Simulation summary

According to r²SCAN+rVV10, double-layer MnBi<sub>2</sub>Se<sub>4</sub> has a layer-breathing force constant per unit area (K<sub>z</sub>) of 36.6 GPa/nm, a shear stiffness per unit area of 15.2 GPa/nm and a vertical distance between the layers' facing surface atoms of 2.89 Å.
At the r²SCAN+rVV10 with HSE06 band edges level, a WTe<sub>2</sub>/MoTeS van der Waals heterostructure (remark: unreliable, as it has next to no gap; this method failed a lab check: barrier for holes) shows a valence band discontinuity ΔE<sub>v</sub> (positive if higher in MoTeS) of -1.36 eV.
At the r²SCAN+rVV10 level, the cubic BAs(110)/cubic CdTe(110) interface shows an ideal work of separation of 0.595 J m-2, a shortest nearest-neighbour distance across the interface of 2.40 Å and a dipole potential step across the interface of 0.775 eV.
According to r²SCAN+rVV10, the β-BeO<sub>2</sub>H<sub>2</sub>(011)/cubic BaO(100) interface has an ideal work of separation of 1.12 J m-2, a shortest nearest-neighbour distance across the interface of 0.983 Å and a dipole potential step across the interface of 1.72 eV.
At the r²SCAN+rVV10 with HSE06 band edges level, the wurtzite-kesterite Ag<sub>2</sub>ZnSiS<sub>4</sub>(010)/cubic BaSnO<sub>3</sub>(100) heterojunction shows a valence band discontinuity ΔE<sub>v</sub> (positive if higher in Ag<sub>2</sub>ZnSiS<sub>4</sub>) of 1.41 eV and a conduction band discontinuity ΔE<sub>c</sub> (positive if higher in Ag<sub>2</sub>ZnSiS<sub>4</sub>) of 1.81 eV.
According to r²SCAN+rVV10 with HSE06 band edges, the trigonal Ge<sub>2</sub>As<sub>2</sub>Te<sub>5</sub>(0001)/monoclinic As<sub>2</sub>Te<sub>3</sub>(001) heterojunction has a valence band discontinuity ΔE<sub>v</sub> (positive if higher in Ge<sub>2</sub>As<sub>2</sub>Te<sub>5</sub>) of -0.0535 eV and a conduction band discontinuity ΔE<sub>c</sub> (positive if higher in Ge<sub>2</sub>As<sub>2</sub>Te<sub>5</sub>) of -0.267 eV.
According to r²SCAN+rVV10 with HSE06 band edges, Cmc21 K2S3(110) on P42/mnm SnO2(100) has a valence band discontinuity ΔE<sub>v</sub> (positive if higher in K<sub>2</sub>S<sub>3</sub>) of 2.59 eV and a conduction band discontinuity ΔE<sub>c</sub> (positive if higher in K<sub>2</sub>S<sub>3</sub>) of 2.11 eV.
According to r²SCAN+rVV10, R-3m Ge4As2Te7(0001) on R-3m YOF(0001) has an ideal work of separation of 0.246 J m-2, a shortest nearest-neighbour distance across the interface of 3.06 Å and a dipole potential step across the interface of 0.136 eV.
According to r²SCAN+rVV10, the trigonal HfTe<sub>2</sub>(0001)/hexagonal Hf<sub>5</sub>Ge<sub>3</sub>(0001) interface has an ideal work of separation of 1.50 J m-2, a shortest nearest-neighbour distance across the interface of 2.90 Å and a contact potential difference Φ(HfTe<sub>2</sub>) − Φ(Hf<sub>5</sub>Ge<sub>3</sub>) of 1.62 eV.
According to r²SCAN+rVV10, Im-3m Li(110) on P4/mmm NbRu(111), fit 2 has an ideal work of separation of 2.78 J m-2, a shortest nearest-neighbour distance across the interface of 2.57 Å and a contact potential difference Φ(Li) − Φ(NbRu) of -1.19 eV.
According to HSE06+SOC, the Al<sub>0.75</sub>In<sub>0.25</sub>P/GaP heterojunction grown on GaAs<sub>0.5625</sub>P<sub>0.4375</sub>(001) has a conduction band discontinuity ΔE<sub>c</sub> (positive if higher in GaP) of 0.165 eV, a valence band discontinuity ΔE<sub>v</sub> (positive if higher in Al0.75In0.25P) of -0.494 eV, a calculated band gap of Al0.75In0.25P of 2.20 eV and a calculated band gap of GaP of 1.87 eV.
At the r²SCAN+rVV10 with HSE06 band edges level, a MoSTe/Bi<sub>2</sub>Te<sub>2</sub>S van der Waals heterostructure (remark: unreliable, as it has next to no gap; this method failed a lab check: barrier for holes) shows a valence band discontinuity ΔE<sub>v</sub> (positive if higher in Bi<sub>2</sub>Te<sub>2</sub>S) of -0.665 eV.